First-principles data

We ran rev-vdW-DF2 on HfZr2Se6 in C2/m (+2.4% uniaxial strain along [100]) (remark: doubtful: the gap is so narrow that the bands may be crossed or inverted) and found that its calculated minimum direct band gap is 0.409 eV.